Calculated properties

Formula; Symmetry; Functional; Remark; Bulk over shear modulus; Longitudinal sound speed [km/s]; Transverse sound speed [km/s]; Mean sound speed [km/s]; Debye temperature [K]; Minimum lattice thermal conductivity [W/(m K)]
WRhPt2; Pmmn; DFT-r2SCAN; metallic, and in good metals electrons carry most of the heat; 2.82; 4.88; 2.39; 2.69; 326; 0.89
YCoGa3Ge; I4mm; DFT-r2SCAN; metallic, and in good metals electrons carry most of the heat; 1.71; 5.01; 2.87; 3.19; 368; 0.90
C2H7O2N3; P-1; r2SCAN+rVV10; -; 2.22; 5.04; 2.67; 2.98; 453; 1.5
KZnAs; P-6m2; r2SCAN+rVV10; -; 1.44; 4.36; 2.62; 2.90; 292; 0.61
Rb2ZnBr4; P21/c; r2SCAN+rVV10; -; 2.57; 2.46; 1.25; 1.40; 128; 0.26
La2IrPtZn4; Amm2; DFT-r2SCAN; metallic, and in good metals electrons carry most of the heat; 3.26; 3.36; 1.57; 1.77; 194; 0.49
TaMnNi6; P4/mmm; DFT-r2SCAN; metallic, and in good metals electrons carry most of the heat; 2.08; 5.73; 3.10; 3.46; 455; 1.3
PrRu4As12; Im-3; DFT-r2SCAN; metallic, and in good metals electrons carry most of the heat; 1.69; 5.64; 3.24; 3.60; 407; 0.97
antiperovskite Ca3BiN; -; DFT-r2SCAN; -; 1.15; 5.13; 3.26; 3.58; 373; 0.79
BaSnF6; Fm-3m; DFT-r2SCAN; -; 2.98; 4.40; 2.12; 2.38; 247; 0.58
Ca3Au4In7; C2/m; DFT-r2SCAN; metallic, and in good metals electrons carry most of the heat; 2.70; 3.40; 1.69; 1.90; 197; 0.46
Ba2Au6Ge; P-3m1; DFT-r2SCAN; metallic, and in good metals electrons carry most of the heat; 4.05; 2.76; 1.19; 1.35; 140; 0.35
NaTi2Cl6; C2/m; r2SCAN+U; -; 1.92; 4.13; 2.29; 2.55; 264; 0.58
Ta3MoSeS7; R3m; r2SCAN+rVV10; metallic, and in good metals electrons carry most of the heat; 1.62; 3.85; 2.24; 2.49; 275; 0.64
TlBiCr2O8; P-3; DFT-r2SCAN; -; 1.26; 2.41; 1.49; 1.65; 190; 0.45
YCoP; P63/mmc; DFT-r2SCAN; metallic, and in good metals electrons carry most of the heat; 2.02; 6.09; 3.32; 3.71; 430; 1.1
HfNbCoSi2; C2/m; DFT-r2SCAN; metallic, and in good metals electrons carry most of the heat; 1.64; 6.28; 3.65; 4.05; 491; 1.3
EuMg2H6; P4/mmm; DFT-r2SCAN; -; 1.70; 5.11; 2.93; 3.26; 420; 1.1
CuP3O9; Cc; DFT-r2SCAN; -; 1.35; 6.53; 3.98; 4.40; 576; 1.6
Sc5ZnIn4; P4/mmm; DFT-r2SCAN; metallic, and in good metals electrons carry most of the heat; 2.28; 4.50; 2.37; 2.65; 283; 0.66
CsBe2F5; P4132; DFT-r2SCAN; -; 2.42; 3.44; 1.78; 1.99; 238; 0.63
Mg2RuPt9; P4/mmm; DFT-r2SCAN; metallic, and in good metals electrons carry most of the heat; 2.32; 4.43; 2.32; 2.59; 312; 0.82
CaCuZn3; Cmcm; DFT-r2SCAN; metallic, and in good metals electrons carry most of the heat; 3.70; 4.01; 1.79; 2.02; 229; 0.62
Ti3Co2Rh; P4/mmm; DFT-r2SCAN; metallic, and in good metals electrons carry most of the heat; 2.30; 6.19; 3.25; 3.63; 450; 1.2
Sc8Ge3SeS4; R-3m; DFT-r2SCAN; metallic, and in good metals electrons carry most of the heat; 1.47; 6.35; 3.80; 4.20; 466; 1.1
Zr2Ni2In; P4/mbm; DFT-r2SCAN; metallic, and in good metals electrons carry most of the heat; 2.18; 5.28; 2.82; 3.15; 364; 0.91
C5H4N2O4Zn; P21/c; r2SCAN+rVV10; -; 2.46; 4.68; 2.41; 2.69; 375; 1.2
Sr5Zn2Ga; I4/mcm; DFT-r2SCAN; metallic, and in good metals electrons carry most of the heat; 1.70; 3.37; 1.94; 2.15; 195; 0.37
Rb2Li2ThTe4; C2/m; r2SCAN+rVV10; -; 1.74; 2.97; 1.69; 1.88; 173; 0.34
Y3Mg3Cu2Au; P-62m; DFT-r2SCAN; metallic, and in good metals electrons carry most of the heat; 2.95; 4.16; 2.01; 2.26; 241; 0.58
Co3Ni5; Cmmm; DFT-r2SCAN; metallic, and in good metals electrons carry most of the heat; 2.84; 5.91; 2.89; 3.25; 440; 1.3
Sr2NiRhO6; I4/m; r2SCAN+U; -; 2.86; 6.01; 2.93; 3.30; 429; 1.3